First-principles data

[MACE-MPA-0 (machine-learned potential)] ordered Si₀.₅Ge₀.₅O₂ (#20): mixing enthalpy with respect to P41212 SiO₂ and P41212 GeO₂ = 11.89 meV per atom